Calculated properties

Crystal; Space group; Method; Result
BaPd3Cu2; P6/mmm; r²SCAN+rVV10; volume 17.8 Å³ per atom
M-fergusonite DyTaO4; -; r²SCAN; formation energy -3.58 eV per atom